Computed values

According to r2SCAN, KTlO2 (P-3m1) (at the lattice parameters of KInO2) has a mean NN distance of 2.380 Å and a mean distance d_avg of the 6 nearest atoms from the Tl site of 2.282 Å.

According to PBEsol, LuBi2O4Cl (P4/mmm) (at the lattice parameters of SmBi2O4Cl) has a mean NN distance of 2.395 Å and a mean distance d_avg of the 8 nearest atoms from the Lu site of 2.352 Å.

At the PBEsol level, CaRh2GeP (I4mm) (at the lattice parameters of BaRh2GeP) shows a mean NN distance of 2.533 Å and a mean distance d_avg of the 20 nearest atoms from the Ca site of 3.642 Å.

At the r2SCAN level, Sb3Al2N5 (I-4m2) (at the lattice parameters of In3Al2N5) shows a mean NN distance of 1.980 Å and a mean distance d_avg of the 4 nearest atoms from the Sb site of 2.199 Å.

According to r²SCAN+rVV10, TiMo3Se2Te6 (P3m1) (uniaxially strained by +2% along [1-100], zero transverse strain) has a mean NN distance of 2.672 Å, a minimum distance from Ti to its nearest neighbors of 2.538 Å and a maximum first-shell Ti–neighbour separation r_max of 2.800 Å.

At the HSE06 level, ordered Mg0.4Zn0.6S (R3m) (+1.12% [1-100]/[11-20] shear strain) shows a mean NN distance of 2.372 Å, a minimum distance from Mg to its nearest neighbors of 2.411 Å and a maximum first-shell Mg–neighbour separation r_max of 2.455 Å.

According to r2SCAN, ordered Cd0.625Hg0.125Zn0.25S (P3m1) (at the lattice parameters of Cd5HgZn2Se8) has a mean NN distance of 2.575 Å and a mean distance d_avg of the 4 nearest atoms from the S site of 2.612 Å.

According to r2SCAN, CsLaIn2I6 (R3) (+1.6% biaxial strain in (0001), no Poisson relaxation) has a mean NN distance of 3.314 Å, a minimum distance from I to its nearest neighbors of 3.177 Å and a maximum first-shell I–neighbour separation r_max of 3.846 Å.